Calculations on the (100) facet of tetragonal Cu8Ir (space group #139) (7.6 Å film) with PET-OMAD-S (machine-learned potential) yield a surface energy σ of 1.92 J/m^2.
With DFT-r2SCAN, we obtain for tetragonal Y3Mg2 (space group #123) a volume per atom of 29.0 Å³ per atom.
Experimentally, HfSe2 (CdI2 type, P-3m1) has a band gap of 1.13 eV (indirect, optical absorption). With WC, we obtain for orthorhombic HfSe2 (hafnium(IV) selenide) (space group #29) a calculated bandgap energy of 0.71 eV.
With DFT-r2SCAN, we obtain for triclinic AlGaMgSe2STe (space group #1) a formation energy from the elements of -0.98 eV per atom.
With DFT (LDA), we obtain for Sb substituting for Te (site 4 of 5) in Hg5ZnSeTe5 (space group P1) (1 in 15) (remark: doubtful: it includes the strain energy of another functional's geometry) a ΔE_sub of 0.87 eV.
With rev-vdW-DF2, we obtain for germanium at the tin position in monoclinic SnPt2Ca2 (space group #12) (1 in 6) an electronic DOS in a window of about ±0.4 eV centered on the Fermi energy of 0.458 states/eV per atom.
With r2SCAN+SOC, we obtain for the (100) facet of tetragonal NaFrH2 (space group #129) (13.5 Å film) a surface energy σ of 0.24 J/m^2.
Calculations on Ca3Cu2Zn2Sb4 (space group P-3m1) with HSE03 yield an electronic DOS in a window of about ±0.4 eV centered on the Fermi energy of 0.042 states/eV per atom.
With r2SCAN+SOC, we obtain for the (100) facet of tetragonal Cu3Pt (space group #139) (3.7 Å film) a work function φ of 4.89 eV.
With HSEsol, we obtain for the (10-10) surface of Ti6CuGa2 (space group P-62m) (12.6 Å film) a calculated bandgap energy of 0.00 eV.
With DFT-HSE06, we obtain for the (010) facet of orthorhombic P4N6O (space group #58) (6.9 Å film) an average nearest-neighbor distance of 1.548 angstrom, a slab thickness d between the centres of the outermost atoms of 5.406 angstrom and a shortest interatomic distance of 1.512 angstrom.
With DFT-PBEsol, we obtain for Co substituting for Cu in BeCu2SiS4 (space group I-42m) (1 in 10) a calculated HOMO-LUMO energy gap ΔEHL of 0.187 eV.
Calculations on Y8CoAu2 (space group C2/m) with PET-OMat-S (machine-learned potential) yield a θD^el of 193.3 K.
With HISS, we obtain for the (11-20) facet of rhombohedral AlZnAsS (space group #160) (3.9 Å film) a calculated lowest direct band-gap energy E_dir of 3.747 eV.
With DFT-r2SCAN, we obtain for a neutral iron-on-gallium antisite in inverse Heusler GaNiFe2 (32-atom cell) an electronic DOS in a window of about ±0.4 eV centered on the Fermi energy of 0.552 states/eV per atom, a spin polarisation in the vicinity of the Fermi level of -34.54 %, a total spin moment ms of the cell of 46.13 μ_B and a largest single-site spin moment (m_max) of 3.013 μ_B.
With optB88-vdW, we obtain for rhombohedral MgCsH3 (space group #166) a calculated largest energy gap near the Fermi level of 2.808 eV and a calculated HOMO-LUMO energy gap ΔEHL of 2.808 eV.
With MACE-MPA-0 (machine-learned potential), we obtain for KAuSeS (space group I4/m) a bulk modulus of 19 GPa.
With DFT-PBEsol, we obtain for Rh substituting for Co in TaIrCo4 (space group F-43m) (1 in 16) a ΔE_sub of 0.45 eV.
Calculations on a neutral Pb-on-Se antisite (next to 1 Cd and 2 Pb) in PbCdSeTe (space group P1) (36-atom cell) with rVV10 yield a mean outward relaxation of the nearest neighbours around the defect of 0.064 angstrom and a maximum host-atom displacement of 0.699 angstrom.
Calculations on a neutral lithium vacancy in tetragonal VLi2F6 (space group #136) (36-atom cell, from the pure elements) with DFT-r2SCAN yield an E_f of 4.89 eV.
Calculations on a neutral gold vacancy in cubic SnAuAg (space group #216) (24-atom cell, from the pure elements) with MS-B86bl yield an E_f of 0.93 eV.
With DFT-PBEsol, we obtain for the (11-20) facet of trigonal ordered Sc0.5Al0.5N (space group #156) (5.0 Å film) an electron affinity (EA) of 2.53 eV.
Calculations on the (001) facet of monoclinic Al2La8Ge (space group #12) (6.7 Å film) with DFT-HSE06 yield a calculated bandgap energy of 0.00 eV.
Calculations on the (110) surface of Mn2NiAl3 (space group P4/mmm) (7.8 Å film) with MGGAC yield a net magnetic moment μ of 1.14 μB per atom.
With r2SCAN+D4, we obtain for the (010) facet of orthorhombic Cu2Ca3O5 (space group #71) (7.6 Å film) an electron affinity (EA) of 4.06 eV.
With DFT-r2SCAN, we obtain for a neutral germanium vacancy in rhombohedral Ag3Mg4Ge (space group #166) (32-atom cell, from the pure elements) an E_f of 0.60 eV.
With HISS, we obtain for monoclinic Cu5NiCo (space group #15) (remark: doubtful: it includes the strain energy of another functional's geometry) an excess enthalpy over a mechanical mixture of Immm Co2Cu5 and Immm Ni2Cu5 of -74.84 meV per atom.
Calculations on a neutral calcium vacancy in cubic La3CaSe4 (space group #221) (32-atom cell) with DFT-r2SCAN (remark: doubtful) yield an electronic DOS in a window of about ±0.4 eV centered on the Fermi energy of 0.456 states/eV per atom.
With TASK, we obtain for Mg substituting for Al (site 3 of 3) in In2Ga2Al3N7 (space group Cm) (1 in 6) (remark: doubtful: the moment doesn't fit the electron count, so bands are partly filled on this k-mesh) a total spin moment ms of the cell of 0.813 μ_B and a largest single-site spin moment (m_max) of 0.126 μ_B.
With GAM, we obtain for BaMg4In8 (space group C2/m) an electronic DOS in a window of about ±0.4 eV centered on the Fermi energy of 0.418 states/eV per atom.
With MACE-MPA-0 (machine-learned potential), we obtain for the (110) surface of Sn4GeSe5 (space group I4) (13.1 Å film) a surface energy σ of 0.15 J/m^2.
Calculations on Pb substituting for Y in Y2AsSb (space group R-3m) (1 in 14) with DFT-HSE06 yield an electronic DOS in a window of about ±0.4 eV centered on the Fermi energy of 0.173 states/eV per atom.